compound, symmetry, case, functional, remark, result
triclinic La11Au12AlBi16 intermetallic, P1, -, HSEsol, -, magnetic moment 0.00 μB per atom
LiTiCoGe, F-43m, -, r2SCAN, -, energy of the cheapest swap of two unlike atoms 1.44 eV
tetragonal La2GeSe, P4/mmm, -, r2SCAN+rVV10, -, formation energy -1.69 eV per atom
hexagonal LiAg3Au3 intermetallic, P6_3/m, -, r2SCAN, -, bulk modulus 104 GPa
orthorhombic pentafluorophenylsilver, Cmcm, -, r2SCAN+rVV10, -, magnetic moment 0.00 μB per atom
rhombohedral perovskite BiAlO3, -, -, r2SCAN, -, volume 11.1 Å³ per atom
tetragonal PtCu intermetallic, P4/mmm, -, r2SCAN, -, shear modulus 64 GPa; Young's modulus 176 GPa
triclinic Mg3Cd8BeTe12 (magnesium cadmium beryllium telluride), P1, -, HSEsol, -, formation energy -0.64 eV per atom
tetragonal Na2CdSnS4 (sodium cadmium tin sulfide), I-4, neutral V_S, HSE06, -, change of the net moment by a vacancy 0.00 μB
tetragonal HfTa2N (hafnium tantalum nitride), P4/nmm, Se_i, r2SCAN, with one N atom pushed out of its site, volume that one added Se atom takes up 20.0 Å³
double perovskite Ba2ZnUO6, -, -, r2SCAN+rVV10, -, density 7.65 g/cm³; energy above competing phases -19 meV/atom; cohesive energy 6.00 eV/atom
tetragonal CaSn4Te5 (calcium tin telluride), I4/mmm, -, HSE06, -, calculated least direct gap 0.59 eV; calculated band gap with spin-orbit coupling 0.38 eV
CaCo2Si2, I4/mmm, "(001) surface, no spin", r2SCAN+rVV10, -, work function 2.07 eV
hexagonal ScCuSi (scandium copper silicide), P-62m, (11-21) surface, r2SCAN, -, surface energy 1.61 J/m²
tetragonal MgCdGe2As4, I-4, -, r2SCAN+rVV10, -, formation energy -0.24 eV per atom
monoclinic Co23Rh24CdAs24 (cobalt rhodium cadmium arsenide), Pm, -, r2SCAN, -, volume 13.1 Å³ per atom